Computed values

formula & space group & system & method & result \\
\hline
SnHgCuAgS$_{4}$ & No. 82 & temperature: 300 & r²SCAN & four-phonon scattering fraction for heat-carrying modes at 300 K from the Boltzmann transport equation with r2SCAN 37.4 %; phonon mean free path at 50% cumulative lattice thermal conductivity at 300 K (BTE, r2SCAN) 17.7 nm \\
D019 SnFe$_{3}$ & No. 194 & temperature: 300 & r²SCAN & four-phonon scattering fraction for heat-carrying modes at 300 K from the Boltzmann transport equation with r2SCAN 6.7 %; phonon mean free path at 50% cumulative lattice thermal conductivity at 300 K (BTE, r2SCAN) 11.0 nm \\
Mo$_{2}$WO$_{6}$ & No. 14 & temperature: 300 & r²SCAN & four-phonon scattering fraction for heat-carrying modes at 300 K from the Boltzmann transport equation with r2SCAN 1.7 %; phonon mean free path at 50% cumulative lattice thermal conductivity at 300 K (BTE, r2SCAN) 125.9 nm \\
Al$_{2}$Ti$_{4}$CO & No. 51 & temperature: 300, grain: 20 & r²SCAN & four-phonon scattering fraction for heat-carrying modes at 300 K from the Boltzmann transport equation with r2SCAN 7.7 %; phonon mean free path at 50% cumulative lattice thermal conductivity at 300 K (BTE, r2SCAN) 46.1 nm \\
GdCa$_{4}$Se$_{5}$ & No. 87 & temperature: 300 & r²SCAN & four-phonon scattering fraction for heat-carrying modes at 300 K from the Boltzmann transport equation with r2SCAN 8.8 %; phonon mean free path at 50% cumulative lattice thermal conductivity at 300 K (BTE, r2SCAN) 67.6 nm \\
MoTiN$_{2}$ & No. 194 & temperature: 300, grain: 20 & r²SCAN & four-phonon scattering fraction for heat-carrying modes at 300 K from the Boltzmann transport equation with r2SCAN 10.5 %; phonon mean free path at 50% cumulative lattice thermal conductivity at 300 K (BTE, r2SCAN) 14.4 nm \\
silicon monotelluride & No. 62 & - & r2SCAN+D4 & four-phonon scattering fraction for heat-carrying modes at 300 K from the Boltzmann transport equation with r2SCAN 19.0 %; phonon mean free path at 50% cumulative lattice thermal conductivity at 300 K (BTE, r2SCAN) 17.3 nm \\
PdMgTe & No. 216 & temperature: 300 & r²SCAN & four-phonon scattering fraction for heat-carrying modes at 300 K from the Boltzmann transport equation with r2SCAN 14.3 %; phonon mean free path at 50% cumulative lattice thermal conductivity at 300 K (BTE, r2SCAN) 31.8 nm \\
Zr$_{8}$O$_{3}$N & No. 10 & temperature: 300 & r²SCAN & four-phonon scattering fraction for heat-carrying modes at 300 K from the Boltzmann transport equation with r2SCAN 3.6 %; phonon mean free path at 50% cumulative lattice thermal conductivity at 300 K (BTE, r2SCAN) 55.2 nm; lattice thermal conductivity enhancement on isotopic purification at 300 K (r2SCAN) 10.76 % \\
MnMgTe$_{2}$ & No. 122 & temperature: 300 & r²SCAN & four-phonon scattering fraction for heat-carrying modes at 300 K from the Boltzmann transport equation with r2SCAN 26.4 %; phonon mean free path at 50% cumulative lattice thermal conductivity at 300 K (BTE, r2SCAN) 303.7 nm; lattice thermal conductivity enhancement on isotopic purification at 300 K (r2SCAN) 2.88 % \\
HfSc$_{2}$N$_{3}$ & No. 71 & temperature: 300 & r²SCAN & four-phonon scattering fraction for heat-carrying modes at 300 K from the Boltzmann transport equation with r2SCAN 4.0 %; phonon mean free path at 50% cumulative lattice thermal conductivity at 300 K (BTE, r2SCAN) 123.6 nm \\
inverse trirutile WCr$_{2}$O$_{6}$ & No. 136 & temperature: 300, grain: 50 & r²SCAN & four-phonon scattering fraction for heat-carrying modes at 300 K from the Boltzmann transport equation with r2SCAN 2.9 %; phonon mean free path at 50% cumulative lattice thermal conductivity at 300 K (BTE, r2SCAN) 156.4 nm \\
Cu$_{2}$Gd$_{2}$As$_{3}$O & No. 11 & temperature: 300 & r²SCAN & four-phonon scattering fraction for heat-carrying modes at 300 K from the Boltzmann transport equation with r2SCAN 9.6 %; phonon mean free path at 50% cumulative lattice thermal conductivity at 300 K (BTE, r2SCAN) 16.5 nm \\
MnBaTeO$_{6}$ & No. 163 & temperature: 300 & r²SCAN & four-phonon scattering fraction for heat-carrying modes at 300 K from the Boltzmann transport equation with r2SCAN 5.6 %; phonon mean free path at 50% cumulative lattice thermal conductivity at 300 K (BTE, r2SCAN) 22.8 nm \\
Ge$_{3}$As$_{2}$P & No. 12 & - & r2SCAN+rVV10 & four-phonon scattering fraction for heat-carrying modes at 300 K from the Boltzmann transport equation with r2SCAN 6.0 % \\
Sn$_{3}$Te$_{4}$ & No. 166 & temperature: 300 & r2SCAN+rVV10 & four-phonon scattering fraction for heat-carrying modes at 300 K from the Boltzmann transport equation with r2SCAN 8.6 %; phonon mean free path at 50% cumulative lattice thermal conductivity at 300 K (BTE, r2SCAN) 15.7 nm \\
SnCu$_{2}$Se$_{2}$S & No. 9 & temperature: 300 & r²SCAN & four-phonon scattering fraction for heat-carrying modes at 300 K from the Boltzmann transport equation with r2SCAN 12.1 %; phonon mean free path at 50% cumulative lattice thermal conductivity at 300 K (BTE, r2SCAN) 139.2 nm \\
Sc$_{2}$Sr$_{3}$Ge$_{3}$O$_{12}$ garnet & - & - & r²SCAN & four-phonon scattering fraction for heat-carrying modes at 300 K from the Boltzmann transport equation with r2SCAN 3.7 % \\
CrLiGeO$_{4}$ & No. 91 & temperature: 300 & r²SCAN & four-phonon scattering fraction for heat-carrying modes at 300 K from the Boltzmann transport equation with r2SCAN 2.0 %; phonon mean free path at 50% cumulative lattice thermal conductivity at 300 K (BTE, r2SCAN) 182.7 nm \\
MnMg$_{3}$Te$_{4}$ & No. 25 & temperature: 300 & r²SCAN & four-phonon scattering fraction for heat-carrying modes at 300 K from the Boltzmann transport equation with r2SCAN 19.1 %; phonon mean free path at 50% cumulative lattice thermal conductivity at 300 K (BTE, r2SCAN) 191.6 nm; lattice thermal conductivity enhancement on isotopic purification at 300 K (r2SCAN) 3.48 % \\
GaEr$_{2}$Te & No. 12 & temperature: 300 & r²SCAN & four-phonon scattering fraction for heat-carrying modes at 300 K from the Boltzmann transport equation with r2SCAN 6.4 %; phonon mean free path at 50% cumulative lattice thermal conductivity at 300 K (BTE, r2SCAN) 17.7 nm \\
CaAs$_{2}$P & No. 2 & temperature: 300 & r2SCAN+rVV10 & four-phonon scattering fraction for heat-carrying modes at 300 K from the Boltzmann transport equation with r2SCAN 6.4 %; phonon mean free path at 50% cumulative lattice thermal conductivity at 300 K (BTE, r2SCAN) 25.9 nm \\
GeSiTe$_{3}$ & No. 162 & - & r2SCAN+D4 & four-phonon scattering fraction for heat-carrying modes at 300 K from the Boltzmann transport equation with r2SCAN 6.4 %; phonon mean free path at 50% cumulative lattice thermal conductivity at 300 K (BTE, r2SCAN) 29.2 nm \\
Sc$_{5}$Gd$_{3}$O$_{12}$ & No. 230 & - & r²SCAN & four-phonon scattering fraction for heat-carrying modes at 300 K from the Boltzmann transport equation with r2SCAN 5.1 % \\